SrEu(OH)₂Br₂ (Cm, no. 8); r²SCAN+U; magnetic ordering (Curie) temperature 1.7 K; mean-field ordering temperature 2.8 K; Curie-Weiss temperature θ_CW 2.8 K; magnon bandwidth W 0.35 meV; spin-wave stiffness 0.66 meV Å²; exchange stiffness constant A_ex 0.01 pJ/m
HfCuAu (I4mm, no. 107); r2SCAN; magnetic ordering (Curie) temperature 74 K